Simulation summary

| Crystal | Symmetry | Case | Method | Lowest optical phonon frequency at Γ (imaginary shown as negative) [cm-1] |
|---|---|---|---|---|
| CdZn₂Se₃ | P3m1 | under 4.5 GPa | DFT-PBEsol | 28.98 |
| HgAl₂Se₂Te₂ | C2 | - | PET-OMat-S (machine-learned potential) | 34.88 |